At the optB86b-vdW on r2SCAN geometries level, vacancy-mediated migration of Na in Os [P63/mmc, #194] (Os-site substitutional–vacancy pair, vacancy also on the Os site) (remark: the same calculation in r2SCAN missed its lab check on differences between solutes) shows a Q with thermal equilibrium vacancies of 5.79 eV and an activation energy of diffusion at a fixed vacancy concentration of 2.49 eV. According to r2SCAN, Zr migration by the vacancy mechanism in TiB2 [P6/mmm] (on Ti's site, paired with a vacancy of Ti, rich limits set by the pure elements or spontaneous vacancies, ignoring other compounds) (remark: this method missed its lab check; may not be converged with the cell's size; diffusion in real samples may be far faster) has an activation energy of diffusion with equilibrium vacancies, Ti-rich of 11.53 eV and an activation energy of diffusion with equilibrium vacancies, B-rich of 8.17 eV. According to RPBE on r2SCAN geometries, vacancy-mediated migration of Li in AuAl2 [Fm-3m, #225] (Al-substitutional, in a pair with V_Al, rich limits at Δμi = 0 or zero vacancy formation energy, whichever is reached first, without other compounds) (remark: the same calculation in r2SCAN missed its lab check; diffusion in real samples may be far faster) has an activation energy of diffusion with equilibrium vacancies, Au-rich of 1.72 eV and an activation energy of diffusion with equilibrium vacancies, Al-rich of 2.35 eV. At the optB86b-vdW on r2SCAN geometries level, vacancy-mediated migration of Rh in HfC [Fm-3m, #225] (Hf-substitutional, in a pair with V_Hf, rich limits at Δμi = 0 or zero vacancy formation energy, whichever is reached first, without other compounds) (remark: the same calculation in r2SCAN missed its lab check; a lower path may be missing; diffusion in real samples may be far faster) shows an activation energy of diffusion with equilibrium vacancies, Hf-rich of 11.46 eV and an activation energy of diffusion with equilibrium vacancies, C-rich of 10.04 eV.